Computed values

compound  space group  case  method  result
MoO$_{3}$  #173  +1.2% equibiaxial strain in (10-10)  GGA-PBEsol  E(ε) − E(0) 1.952 meV per atom; mean biaxial stress (tension positive) 2.108 GPa
AlGa$_{3}$P$_{2}$Sb$_{2}$  #156  -  MACE-MPA-0 (machine-learned potential)  ΔE$_{f}$ -0.3 eV atom⁻¹
Bi$_{2}$MgF$_{12}$  #2  -  r²SCAN+D3(BJ)  unit cell dimension a 5.035 Å; lattice parameter b 5.452 Å; length of lattice vector c 8.666 Å; crystal density 5.494 g/cc; mean NN distance 1.977 Å; average distance from Bi to its 6 nearest neighbors 2.012 Å
K6O2S  P-31m  -  r²SCAN  electron band mass 0.41 m0
NbCaP  #129  lattice fixed to that of CaZrP  GGA-PBEsol  product of resistivity and electron mean free path along the c direction 24.22 10⁻¹⁶ Ω m²
CaSb2TiO6  R3  -  GGA-PBEsol  calculated minimum direct band gap 2.885 eV
Ta$_{4}$Ti  #166  -1.2% equibiaxial strain in (0001)  EAM (force field)  mean atomic volume 18 Å³/atom
Al$_{3}$Ga$_{2}$InSb$_{6}$  #25  -  PET-OMAD-S (machine-learned potential)  G$_{Hill}$ 26.19 GPa; E$_{Hill}$ 66.65 GPa; ν$_{H}$ 0.272; empirical-model Hv 3.955 GPa; aggregate compressional wave velocity V$_{P}$ 4.110 km/s; polycrystalline transverse sound velocity 2.300 km/s
Tl3NbS4  I-43m  -  GGA-PBEsol  ΔE$_{f}$ -0.6 eV atom⁻¹
SnInPd$_{2}$  #123  -  GGA-PBEsol  N(E) within ~0.2 eV of E$_{F}$ 0.314 states/eV per atom; G$_{Hill}$ 27.85 GPa; E$_{Hill}$ 77.96 GPa; elastic stiffness constant C$_{11}$ 154.8 GPa; elastic stiffness constant C$_{12}$ 119.4 GPa; elastic stiffness constant C$_{13}$ 115.7 GPa
NbTiHf$_{2}$N$_{4}$  #10  -  r²SCAN+SOC  ΔE$_{f}$ -1.7 eV atom⁻¹
ScZrV2Bi2  I4mm  -  r²SCAN+SOC  ΔE$_{f}$ -0.2 eV atom⁻¹
Al$_{4}$MgCa  #216  -  r²SCAN  electron-phonon interaction constant lambda 0.521; 300 K electron mean free path 9.241 nm
wurtsalt ZrZnN$_{2}$  -  -  GGA-PBEsol  mean atomic volume 12 Å³/atom
MoTa$_{4}$  #166  -  HSE  bulk modulus B 218 GPa
MgCaO$_{2}$  #59  -  AM05  mean atomic volume 12 Å³/atom